Computed values

G0W0@r2SCAN (with r2SCAN's spin-orbit coupling added) predicts that AlGeSe [R-3m] has a calculated minimum direct band gap (G0W0+SOC) of 1.63 eV and a calculated difference between the direct and fundamental band gaps (G0W0+SOC) of 0.03 eV.

G0W0@r2SCAN (with r2SCAN's spin-orbit coupling added) predicts that SrBeBiH [#164] has a calculated minimum direct band gap (G0W0+SOC) of 1.95 eV and a calculated difference between the direct and fundamental band gaps (G0W0+SOC) of 1.00 eV.

G0W0@r2SCAN (with r2SCAN's spin-orbit coupling added) predicts that Hg2AsCl [Pmma] has a calculated minimum direct band gap (G0W0+SOC) of 1.17 eV and a calculated difference between the direct and fundamental band gaps (G0W0+SOC) of 0.00 eV.

G0W0@r2SCAN (with r2SCAN's spin-orbit coupling added) predicts that SnS2 [#166] has a calculated minimum direct band gap (G0W0+SOC) of 2.45 eV and a calculated difference between the direct and fundamental band gaps (G0W0+SOC) of 0.21 eV.

G0W0@r2SCAN (with r2SCAN's spin-orbit coupling added) predicts that CsNaGeSi5As6 [#11] has a calculated minimum direct band gap (G0W0+SOC) of 2.23 eV and a calculated difference between the direct and fundamental band gaps (G0W0+SOC) of 0.03 eV.

G0W0@r2SCAN (with r2SCAN's spin-orbit coupling added) gives HgCd2O3 [R-3m] a calculated minimum direct band gap (G0W0+SOC) of 1.47 eV and a calculated difference between the direct and fundamental band gaps (G0W0+SOC) of 0.15 eV.

G0W0@r2SCAN (with r2SCAN's spin-orbit coupling added) gives BaY2Hf4Se12 [#12] a calculated minimum direct band gap (G0W0+SOC) of 2.86 eV and a calculated difference between the direct and fundamental band gaps (G0W0+SOC) of 0.71 eV.

G0W0@r2SCAN (with r2SCAN's spin-orbit coupling added) predicts that Lu2YO3(OH)Se [#166] has a calculated minimum direct band gap (G0W0+SOC) of 3.59 eV and a calculated difference between the direct and fundamental band gaps (G0W0+SOC) of 0.00 eV.